Computed values

Q: What does LAK + Landauer transport give for intergranular Sn in hcp Ru (Σ7 (0001) twist boundary) (substituted for Ru, areal solute concentration 2.26 atoms/nm²) (remark: the same calculation in r2SCAN missed its lab check on pure metals' clean boundaries; the solute changed the boundary's structure; may not be converged)?
A: The RA_doped − RA_clean is 0.315 fΩ m², the area-specific resistance is 0.948 fΩ m², the mean electron reflection probability is 61.6 % and the conductance per area from the Landauer formula is 0.6500 ×10¹⁵ S/m².

Q: What does HSE06-D3(BJ)//r2SCAN+rVV10 give for the etch step (*Ge)GeF3 + *Ge-F → *Ge + *Ge + GeF4(g) (GeF4 leaving, with a neighbour's F; once the site has reacted with 2 F2) on Si0.5Ge0.5(100)-(2×1), with one F on each dimer atom (surface unit cell of 1.22 nm²) (remark: r2SCAN+rVV10 missed its lab check on barriers; a higher saddle may lie on the way; one random arrangement of the alloy; the saddle covers only a later part of the step; the saddle covers only part of the step)?
A: The reverse activation energy from the adsorbed products is 0.51 eV.

Q: What does RPBE//r2SCAN+rVV10 give for the reaction H2(g) + CH3* → H* + CH4(g) (exchange with a surface group; the molecule's H atom bonds to the surface group's C atom, and the rest of the molecule stays on the surface) at a surface In atom on otherwise clean (11-20)-oriented InN surface (co-adsorbed H on an adjacent N, slab supercell with 1.40 nm² surface area per side) (remark: not checked against measurements)?
A: The forward reaction barrier from the adsorbed state is 1.31 eV, the relative energy of the transition state (zero = separated reactants) is 1.40 eV, the reverse activation energy from the adsorbed products is 1.39 eV and the maximum uphill energy along the full pathway through desorption, from any state to any later one is 1.40 eV.

Task: estimate the HSE06 result for an O vacancy with added 2 H near the interface of SiO2 on the polar faces of 4H-SiC (2.6 Å into the amorphous SiO2 from interface 1, the Si face, (0001), of 4H-SiC against SiO2) (remark: one site in one model; a metastable level; includes a wider rearrangement of the stack; its rebonding leaves an atom further out short of a bond; this method missed its lab check).
Answer: thermodynamic charge-state transition energy (+2/+1) measured from the valence band top of 4H-SiC 1.16 eV and thermodynamic charge-state transition energy (+1/0) measured from the valence band top of 4H-SiC 0.83 eV

Task: estimate the PBEsol result for Zr randomly substituted for Al in CuAl2 (No. 140) (9% of Al sites, equivalent to 6.2 per 100 total lattice sites) (remark: many defects may have changed form on relaxing; not fully relaxed).
Answer: typical Zr–Zr NN distance 4.08 angstrom, typical distance d(Zr–Cu) to the closest Cu atom 2.74 angstrom, typical distance d(Zr–Al) to the closest Al atom 2.81 angstrom, typical Cu–Cu NN distance 2.43 angstrom, typical distance d(Cu–Al) to the closest Al atom 2.48 angstrom and typical Al–Al NN distance 2.71 angstrom

Q: What does HSE06 (partly with r2SCAN force constants) + T-matrix give for a B-for-Be substitution (B_Be) in wurtzite BeO (No. 186) (in the q = +1 charge state) (remark: not checked against measurements; the defect's scattering is probably a little low; a charged defect's resonance can depend on the cell's size)?
A: The first (lowest) phonon-scattering resonance frequency, from phase shifts, whether sharp or broad is 17 THz.

Task: estimate the rev-vdW-DF2 result for dissociation of adsorbed SiH3OC(CH3)(CHC(CH3)(O)) into adsorbed SiH2OC(CH3)(CHC(CH3)(O)) and an adsorbed H atom on the (100) surface of Ir (remark: this method missed its lab check; it probably has a faster way to split; the saddle is mainly another motion than the bond's breaking).
Answer: TS energy vs. gas-phase reactant -1.94 eV

Task: estimate the DD-PBE0 on HSE06 geometries result for the complex formed by a N-for-O substitution and a N-for-O substitution (N_O–N_O) in C-type Y2O3 (charge +3, spin 1/2, about C1 symmetry, nucleus: N with 1 N at 1.18 Å and 3 Y at 2.42 to 2.95 Å, part of the defect and with the most spin).
Answer: isotropic part of the nitrogen-14 hyperfine tensor 8.92 MHz, ¹⁴N anisotropic hyperfine constant b (A∥ = a + 2b) 24.1 MHz, ¹⁴N quadrupole coupling constant e²qQ/h 5.35 MHz and spin density integrated over the atom's Voronoi cell 0.436 electrons

Q: What does optB88-vdW on rev-vdW-DF2 geometries give for an ordered monolayer of the thiol C7H8S (R-SH → RS* + ½ H2, R = benzyl) on pristine NiAl(110) (coverage 4.33 molecules nm⁻², 2 per surface cell) (remark: not checked against measurements)?
A: The per-molecule reaction energy ΔE_r (from the uncoated surface and gaseous reactant, ΔE_r < 0 favorable) is -1.69 eV.

Q: What does r2SCAN on HSE06 geometries give for Lu on Hf's site next to Si on Hf's site in monoclinic HfO2 (P21/c) (charge 0, spin 1/2, about C1 symmetry, nucleus: Hf with 7 O at 2.02 to 2.32 Å, 2.11 Å from the atom with the most spin) (remark: a lower, rearranged state exists)?
A: The spin density integrated over the atom's Voronoi cell is -0.002 electrons.

Q: What does r2SCAN give for an added F atom (bonded to 6 Ti at 2.19 to 2.45 Å; 1.0 Å into the electrode from the electrode's outer plane that the polarization points towards) at F on N's site (1.0 Å into the electrode from the electrode's outer plane that the polarization points towards) in a stack of orthorhombic Hf0.5Zr0.5O2 capacitor with TiN(111) electrodes and an excess of 5.6 oxygen atoms per nm² (remark: one small model of the interface; the oxide has a head-to-head domain wall)?
A: The ground-state QTAIM charge of F is -0.90 e.

Task: estimate the rev-vdW-DF2 result for the band of the bend of OH bonded to two Zn (the higher in wavenumber of 2 such; one mode per cell) at the reacting site after the step O-H* + SiH3(NiPr2) → O-SiH3* + HNiPr2 on amorphous InGaZnO4 with 6.9 OH per nm² (1.2 nm² cell) (remark: such values missed their lab check in r2SCAN+rVV10; one small patch, and a learned potential made the glass; the product may have lower forms).
Answer: wave number (harmonic) 876 cm⁻¹

Q: What does rev-vdW-DF2 give for a bilayer of ZrSSe (Se-Zr-S from the bottom) on ZrSSe (S-Zr-Se from the bottom) sliding from AbC AcB to AbC BaC stacking (registry given bottom first, anions in caps) (remark: not checked against measurements; sensitive to the choice of valence shells)?
A: The interlayer binding energy per unit area is 19.02 meV/Å², the activation energy for interlayer sliding is 14.00 meV per unit cell, the areal sliding energy barrier is 1.173 meV/Å² and the maximum interlayer shear stress is 276 MPa.

Task: estimate the G0W0@ωB97X-D3(BJ)//ωB97X-D3(BJ) result for gaseous GaF3(CO) (name: carbonyltrifluorogallium) (remark: not checked against measurements).
Answer: E_B of occupied level 2 (numbered from the HOMO, degenerate levels grouped) 14.7 eV, E_B of occupied level 3 (numbered from the HOMO, degenerate levels grouped) 15.8 eV, E_B of occupied level 4 (numbered from the HOMO, degenerate levels grouped) 16.6 eV, E_B of occupied level 5 (numbered from the HOMO, degenerate levels grouped) 18.6 eV, E_B of occupied level 6 (numbered from the HOMO, degenerate levels grouped) 19.0 eV and E_B of occupied level 7 (numbered from the HOMO, degenerate levels grouped) 21.8 eV

Task: estimate the PBEsol + harmonic transition-state theory on rescaled r2SCAN geometries and vibrations result for B migration by the interstitial mechanism in NbC (Fm-3m) (remark: not checked against measurements; most of the impurity would be trapped at vacancies, so a measured diffusivity would be lower).
Answer: base-10 logarithm of the diffusivity D (m²/s) at 100 °C -27.1, base-10 logarithm of the diffusivity D (m²/s) at 400 °C -18.1, base-10 logarithm of the diffusivity D (m²/s) at 800 °C -13.9, effective activation energy of diffusivity, −k_B d(ln D)/d(1/T), at 400 °C 1.50 eV and log₁₀[D₀/(m² s⁻¹)] at 400 °C -6.9

Task: estimate the r2SCAN+rVV10 result for a lone rhenium adatom on monolayer MoTe2.
Answer: shortest distance to an Te atom at the transition state of the lowest-barrier hop 2.82 angstrom, transition-state height above the clean surface's topmost atom, for the lowest-barrier hop 2.16 angstrom, Bader charge at the saddle point of the lowest-barrier hop 0.17 e and absolute Hirshfeld spin moment of the adatom at the saddle point of the easiest hop 4.61 μB

Q: What does r2SCAN give for an Ir-for-Al substitution (Ir_Al) in InAlP2 (No. 115) (remark: this charge state isn't settled)?
A: The d_min(Ir–P), q = 0 is 2.30 angstrom, the off-centre displacement of the Ir atom at charge 0 is 0.22 angstrom, the d_min(Ir–P), q = -1 is 2.31 angstrom, the off-centre displacement of the Ir atom at charge -1 is 0.17 angstrom, the d_min(Ir–P), q = -2 is 2.32 angstrom and the off-centre displacement of the Ir atom at charge -2 is 0.20 angstrom.

Task: estimate the r2SCAN on r2SCAN+rVV10 geometries result for a Zn atom (bonded to 2 C, and to 4 Mo of the surface) of intact adsorbed ZnMe2 on bare Mo(110) (coverage 0.89 per nm²) (remark: at best metastable, as a reacted form is lower).
Answer: ground-state QTAIM charge of Zn 0.46 e, Bader charge on core-ionised Zn, counting the hole's positive charge 0.72 e and adsorbate's uptake of Bader electrons in response to core ionisation (overstates the charge transfer) 0.78

Task: estimate the HSE06 (partly with r2SCAN force constants) + T-matrix and Boltzmann transport result for Ir on Al's site in wurtzite AlN (P63mc) (charge -1, 3 unpaired electrons, no free-carrier scattering, 1e20 defects/cm³, averaged over directions) (remark: the same calculation in r2SCAN missed its lab check on dopants that give free carriers; the defect's scattering is probably a little low; leaves out scattering by the defect's spin or reorientation).
Answer: κ_lat(200 K) 138 W m-1 K-1, κ_lat(400 K) 96.3 W m-1 K-1 and κ_lat(600 K) 72.2 W m-1 K-1

Task: estimate the HSE06 result for interstitial Mo in Al2SbAs (P-4m2) (an ordered alloy) (remark: a lower state may be missing; this method missed its lab check on levels).
Answer: full width at half maximum of the emission band at 300 K for hole capture at charge 0 0.20 eV

Q: What does r2SCAN ΔSCF on r2SCAN+rVV10 geometries give for a Cl atom (bonded to Zr; 1.7 Å above the adsorbate-free surface's top heavy atom) of intact adsorbed ZrCl4 on bare a-Al2O3 surface (surface coverage 0.90 nm⁻²) (remark: its lab check passed, but had no case like this; one small patch, and a learned potential made the glass; at best metastable, as a reacted form is lower)?
A: The Cl 2p3/2 core ionization energy (relative to the vacuum level of the surface with no adsorbate, calibrated using one experimental peak) is 204.69 eV.

Task: estimate the B2GP-PLYP-D3(BJ)//ωB97X-D3(BJ) result for the gas-phase dissociative ionization e⁻ + Hf(NHMe)(NMe2)3 → Hf(NHMe)(NMe2)2⁺ + NMe2 + 2 e⁻ (remark: not checked against measurements).
Answer: E_th (thermochemical, 0 K) 9.41 eV

Q: What does PBEsol give for ZrO2 with the monoclinic P21/c structure, Ho acceptors on 6.25% of the cation sublattice, O-site vacancies (1.56%) providing charge compensation (σ = 0, single SQS configuration, Zr30Ho2O63) (remark: not checked against measurements)?
A: The one third of the trace of the optical dielectric tensor is 5.20.

Task: estimate the r2SCAN result for ordered Se-for-Ge substitution (1 per 16 Ge sites) in Ge (No. 227) (Ge15Se (F-43m), uncharged cell, pure shear stress on (111) along [11-2], other stresses zero) (remark: on a k-mesh that may miss the band edges; past the peak, where the crystal may have given way).
Answer: calculated bandgap E_g under 36.8% shear deformation (lowest empty minus highest filled level, zero when the guest atom adds free electrons or holes) 0.00 eV

Q: What does B3LYP-D4/C-PCM give for the second TS in the Si-O bond-breaking reaction of the SiO2 model cluster SiF3-OSiH3 with HF2⁻(aq) (4 further explicit waters, etchant at 1 mol/L, associative path; at this point: Si-F forms and 3 H transfers)?
A: The Si-O bond distance (bond to the leaving group) is 1.701 angstrom, the unsigned wavenumber of the imaginary mode is 65 cm⁻¹, the forming Si–F bond distance is 2.451 angstrom and the angle of the bond being formed to the leaving-group bond is 81 deg.

Task: estimate the r2SCAN+rVV10 result for Co(CO)3(NO) on 1 ML H-capped Si(111) (one H atop each top Si) (non-dissociative adsorption, θ = 0.87 nm⁻²) (remark: not checked against measurements).
Answer: adsorption energy (negative if bound) -0.28 eV

Q: What does HSE06 give for the complex formed by a Mn-for-Ga substitution and a Ga vacancy (Mn_Ga–V_Ga) in wurtzite GaN (No. 186) (charge 0, spin 5/2, about Cs symmetry, nucleus: Ga with 4 N at 1.93 to 1.95 Å, 3.21 Å from the atom with the most spin, mean of 2 alike) (remark: may be spin-contaminated)?
A: The nuclear quadrupole coupling constant (NQCC) of gallium-69 is 3.60 MHz, the nuclear quadrupole coupling asymmetry η is 0.28, the spin density integrated over the atom's Voronoi cell is 0.012 electrons, the s-orbital spin population in the atom's PAW sphere is 0.003 electrons, the site-projected net spin of p character (PAW sphere) is 0.005 electrons and the d-projected spin magnetization within the atom's PAW sphere is 0.003 electrons.

Task: estimate the DD-r2SCAN result for an O vacancy (V_O) in α-SnO (N↑ − N↓ equivalent to 0 μB at q = +2 and 1 μB at q = +1) (remark: one charge is never the lowest (negative U); from an extrapolated curve; such barriers missed their lab check, and real ones can be far lower).
Answer: height of the crossing point above the initial-state minimum in the configuration coordinate diagram, electron capture at q = +2 0.00 eV, Marcus activation energy for electron capture by the defect in charge state +2 0.00 eV and hole capture barrier from Marcus theory (initial charge state +1) 0.02 eV

Task: estimate the RPBE result for B at an interstitial site (B_i) in WSi2 (No. 139) (remark: not checked against measurements; may not be converged with the cell's size).
Answer: defect formation energy relative to the lowest-energy B site at the Si-rich limit where a native defect becomes spontaneous 0.72 eV

Task: estimate the rev-vdW-DF2 result for a bilayer of PtSSe (Se-Pt-S from the bottom) on PtSSe (S-Pt-Se from the bottom) midway between AbC AbC and AbC BcA stacking (registry given bottom first, anions in caps) (remark: not checked against measurements; sensitive to the choice of valence shells).
Answer: energy difference ΔE from the AbC AbC configuration 29.67 meV per unit cell and vertical separation between the closest atomic planes of neighboring layers 3.151 angstrom

Q: What does LC-ωPBE-D3(BJ)/SMD//B3LYP-D4 give for Ga-P bond oxidation in an aqueous medium with H2O2 as the oxidizing agent (GaP represented by a Ga(OH)2(H2O)-PH2 cluster) (multistep oxidation in 1 M etchant with 4 extra explicit solvent waters) (remark: this method missed its lab check; the change with temperature is unreliable; the metal has fewer neighbors than in many solids, so may react far more easily than its film; the metal may hold too few waters; ωB97M-V's barriers on metals are below measured ones)?
A: The log10 of the pseudo-first-order Eyring rate constant per bond in s⁻¹ at 80 °C and 1 mol/L etchant is -5.0.

Q: What does one-shot HSE06 on r2SCAN+rVV10 orbitals and geometries give for a free-standing ZrO2 slab (parent phase: polar orthorhombic Pca21, orientation: (001), cation layers: 6) (polar axis [001], 1×2 slab with 2 OH⁻ added to the positively poled face and 2 H⁺ to the negatively poled face, 1 Zr replaced by Ba and 1 O removed per 53 Å² cell, Ba in the outermost cation layer of the negatively poled face) (remark: not checked against measurements; includes a lasting rearrangement of the host; sensitive to the arrangement of H; the k-mesh can miss a band edge)?
A: The IP of the P+ surface is 7.45 eV, the IP (P⁻ surface) is 7.11 eV, the P+ surface electron affinity is 2.21 eV, the P− surface electron affinity is 1.87 eV and the calculated band gap (counting any surface states) is 5.2 eV.